First-principles data

the (101̄0) CoPd surface in #166 (5.4 Å thick film) was studied in GGA-PBE, where its surface energy γ equals 1.66 J/m². Within PET-MAD-S 1.6 (machine-learned potential), the (100) ordered Sc₀.₆Al₀.₄N surface in #12 (3.5 Å thick film) is found to have a surface energy γ of 2.32 J/m². Within GGA-PBEsol, CoNiSi in #62 is found to have a volume of 10.4 Å^3/atom. The (100) surface of Cd5Se3Te2 in Imm2 (9.0 Å film) was studied in GGA-PBE, where its E_vac − E_CBM equals 4.19 eV. Within GGA-PBEsol, In₃Ga₂Al₃P₈ in #8 is found to have an average nearest-neighbor distance around P (CN = 4) of 2.432 Å. Within r²SCAN+rVV10, a Ga_Ge center (site 2 of 2) in ordered Si₀.₅Ge₂.₅N₄ in #82 (10% Ga doping) is found to have a net magnetic moment of the simulation cell (spin only) of 1 Bohr magnetons and a largest local spin magnetic moment μ_spin of 0.078 Bohr magnetons. δ-tungsten mononitride was studied in GGA-PBEsol, where its D(EF) equals 0.506 states/eV per atom and its Fermi velocity averaged over the Fermi surface equals 7.104 10⁵ m/s. Within r²SCAN, an isolated sheet of TaWS₂Se₂ in #8 (number of layers: 1) is found to have an electronic DOS in a window of about ±0.2 eV centered on the Fermi energy of 0.540 states/eV per atom. A neutral Mg vacancy (site 3 of 4) in Mg4SeTe3 in P3m1 (under -1% of biaxial strain in the (0001) plane (on the ordered crystal's own axes), 32-atom cell) was studied in GGA-PBE (remark: doubtful: the moment doesn't fit the electron count, so bands are partly filled on this k-mesh), where its calculated largest gap near EF equals 2.314 eV and its calculated highest occupied to lowest unoccupied eigenvalue gap equals 0.000 eV. Within LDA, rhombohedral molybdenum disulfide is found to have a calculated largest gap near EF of 0.820 eV and a calculated highest occupied to lowest unoccupied eigenvalue gap of 0.820 eV. C substituting for P in GaAlPSb in R3m (1 in 7) was studied in r²SCAN (remark: doubtful: it includes the strain energy of another functional's geometry), where its energy of substitution equals 2.64 eV. A V_Sn⁰ center in rutile tin dioxide in #136 (biaxially strained by +3% in the (001) plane, supercell of 24 atoms, oxygen-rich) was studied in MACE-MPA-0 (machine-learned potential), where its E_f equals 6.17 eV.